NaGaCl3Br [Cc]
functional: r2SCAN
computed band gap: 4.5 eV

O4TaY [Cmc21, No. 36], uniaxially strained by -3% along [001]
functional: HSE06
computed band gap: 5.1 eV
experiment: unstrained O4TaY (phase not stated): optical gap = 5.2 eV (luminescence excitation spectrum)

AgCuGaInSe4 [I-4, No. 82], (100)-plane biaxial strain: +1%
functional: HSE06
computed band gap: 1.1 eV

Ni3O7Zn [R-3, No. 148], (0001)-plane biaxial strain: +2%
functional: DD-RSH-CAM
computed band gap: 2.8 eV

Y5ScRh3Pd3 [Imm2]
functional: LDA
computed band gap: 0.0 eV

B2 FeSi, (111)-plane biaxial strain: +0.5%
functional: PBEsol
computed band gap: 0.0 eV
experiment: unstrained FeSi (cubic, P213): band gap = 0.06 eV (approximate, below 100 K; gap closes at higher temperature)

BeHg3Te5Zn [Pm, No. 6], (001)-plane biaxial strain: -2%
functional: GW (G0W0@r²SCAN)
computed band gap: 0.7 eV

Ba3ZnS4 [R-3c]
functional: HSE06
computed band gap: 3.0 eV

zinc blende AlAs
functional: SCAN
computed band gap: 1.7 eV
experiment: band gap = 2.13 eV (zincblende, 300 K, indirect)

Ag2C2MgO6 [R-3, No. 148]
functional: rSCAN
computed band gap: 1.9 eV

CaSe2Y [Fd-3m, No. 227]
functional: MGGAC
computed band gap: 0.0 eV

CdF6K2Zn [Fm-3m, No. 225], same cell size and shape as Rb2CdZnF6
functional: MN12-SX
computed band gap: 5.3 eV

Au3Cr [Pm-3m, No. 221]
functional: TM
computed band gap: 0.0 eV

IrPd3Y2 [R-3m, No. 166], at 8 GPa
functional: HSE06
computed band gap: 0.0 eV

ZnCdP8 [P-1], on the lattice of ZnCdAs8
functional: HSE06
computed band gap: 1.3 eV

C22H24S2 [P-1, No. 2], at 2 GPa
functional: HSEsol
computed band gap: 3.3 eV